First-principles data

We ran RPBE//rev-vdW-DF2 on the reaction RuH* + H* → Ru* + H2* on Ru/Si-terminated CsCl-type RuSi(110) (remark: this method puts whole depositions too far uphill) and found that its reaction energy (each species adsorbed separately) is 0.28 eV. We ran RPBE//rev-vdW-DF2 on the dissociation of adsorbed Al(CH₃)ClF into adsorbed AlClF and CH₃ on the Al-terminated RuAl(100) surface (remark: this method puts whole depositions too far uphill) and found that its reaction energy (each species adsorbed separately) is 0.71 eV.